DFT results

We ran LDA on hcp Li (P63/mmc) and found that its (ρλ)_c is 9.416 10⁻¹⁶ Ω m².